DFT results

According to DD-PBE0 on HSE06 geometries, the O vacancy neighboring an Al atom occupying an Y lattice site in cubic yttrium(III) oxide [Ia-3] (charge -1, spin 1/2, on the Y site with 6 O at a mean 2.28 Å, about C1 symmetry, nucleus: Y with 5 O at 2.15 to 2.37 Å, 3.62 Å from the atom with the most spin) (remark: hardly checked against measurements for such a metal; the orbital term is left out, and may be large; the isotropic part lacks core polarization) has an isotropic HFCC of ⁸⁹Y of -26.3 MHz and an anisotropic ⁸⁹Y hyperfine parameter b (A∥ = a + 2b) of -3.02 MHz.